According to BLYP, the (11-20) surface of Cd4HgS2Se3 (space group R3m) (8.5 Å film) (remark: doubtful: it includes the strain energy of another functional's geometry) has a surface energy of 0.21 J/m2.